Simulation summary

| compound | symmetry | case | method | PBEsol energy relative to the lower-energy structure in its trial report [meV/atom] |
|---|---|---|---|---|
| SrPtGe | Pnma | compare: structure | PBEsol against the same structure | 78 |